DFT results

RuZr₃Sc₃Te₂ [P6̄2m, hexagonal]; r2SCAN; reflectance (450 nm): 49 %; reflectance (550 nm): 53 %; reflectance (633 nm): 56 %; reflectance (650 nm): 57 %
Pt₆Ca₂BP [Pmmn, orthorhombic]; r2SCAN; reflectance (450 nm): 45 %; reflectance (550 nm): 51 %; reflectance (633 nm): 53 %; reflectance (650 nm): 54 %